Computed values

Mo (110), bare, reaction MoO2Cl2 → MoO2Cl* + Cl* at a full inhibitor layer of 1,3-dimethylimidazol-2-ylidene (bound by IMe → C5H7N2* + ½ H2; 2.6 per nm²), less one molecule per cell,, at a gas pressure of 10 Pa, in a 1.54 nm² simulation cell by transition-state theory on r2SCAN+rVV10 (remark: not checked against measurements; a structure isn't fully relaxed; from a constrained structure, not a true saddle; its electronic state is in doubt; with estimated vibrations) -> log10 of the forward rate per site in s⁻¹ at 400 °C, ignoring the reverse reaction 4.1
amorphous Al2O3 between Mo(110) electrodes, O atom (bonded to 4 Al at 1.90 to 2.06 Å; 3.7 Å into the amorphous Al2O3 from the electrode's outer plane) in a stack by PBEsol ΔSCF on r2SCAN geometries (remark: atoms' shifts narrowly missed their lab check; one small model of the interface; the stack has a lower, rebuilt form; the oxide's binding energies are probably too high) -> Fermi-level-referenced O 1s binding energy (calibrated with one measured line) 531.83 eV
alpha-Al2O3 (R-3c), Mg on Al's site next to interstitial H, charge -1, spin 1/2, about C3 symmetry, nucleus: Al with 6 O at 1.88 to 1.97 Å and 1 H at 1.91 Å, 1.91 Å from the atom with the most spin by r2SCAN on HSE06 geometries (remark: this charge is never the stable one; the isotropic part lacks core polarization) -> isotropic ²⁷Al HFCC -29.6 MHz, ²⁷Al anisotropic hyperfine constant b (A∥ = a + 2b) 2.95 MHz
amorphous oxide with a metal composition of In:Ga:Zn = 1:4:1, Ga atom (bonded to 4 O; 3.34 Å from the defect) at an O vacancy holding one H (charge +1; as H on metal; the missing O was bonded to 1 In and 2 Ga; nearest metals Ga at 1.9 Å, In at 2.5 Å, Ga at 2.9 Å, Ga at 2.9 Å and Ga at 3.3 Å) by LAK on r2SCAN geometries (remark: such values missed their lab check; a learned potential made the glass) -> gallium-71 quadrupolar coupling C_Q 16.0 MHz
first transition state in the aqueous cleavage of the Ga-As bond of Ga(OH)2(H2O)-AsH2 (a cluster model of GaAs) by acid hydrolysis with H3O⁺, 6 further explicit waters, etchant at 1 mol/L, hydrolysis; at this point: 3 H transfers by ωB97M-V/SMD//B3LYP-D4 -> Wiberg bond index of the Ga–As bond to the leaving group 0.85, IAO charge on the central Ga atom 1.15 e, net atomic charge of the leaving As from IAO population analysis 0.15 e
clean (2×2) adatom-reconstructed Si(111) surface, with rest atoms, after uptake of 7.8 H atoms/nm², reaction 1/2 H2(g) → H(surface), 1.53 nm^2 surface supercell by RPBE//r2SCAN+rVV10 (remark: r2SCAN+rVV10 missed its lab check on metals; a rebuilt layer, which a real surface needn't reach) -> mean energy change of the reaction on going from zero to this coverage -0.76 eV, ΔE_r averaged over the coverage interval starting at 5.2 nm⁻² and ending at this coverage -0.73 eV
the gas-phase ion-pair formation e⁻ + IrO2Br → IrO2⁺ + Br⁻ + e⁻ by PBE0-D3(BJ)//ωB97X-D3(BJ) (remark: not checked against measurements) -> thermochemical threshold at 0 K 10.36 eV
SO₂ adsorbed on silanol-terminated α-quartz SiO₂(0001), 9.7 geminal Si–OH nm⁻², intact molecule, surface coverage 0.70 nm^-2 by rev-vdW-DF2//r2SCAN+rVV10 (remark: the same calculation in r2SCAN+rVV10 missed its lab check) -> binding energy to the surface (negative if bound) -0.30 eV